| Crystal | System | Theory | Remark | E$_{seg}$ at the most stable segregation site, relative to a substitutional site in bulk HfO$_2$ (negative if bound) [eV] |
|---|---|---|---|---|
| La substituting for Hf at the (110) twin boundary in monoclinic HfO2 | charge -1, one solute atom per 1.15 nm² | DFT-HSE06 | not checked against measurements; no finite-size charge correction | -0.81 |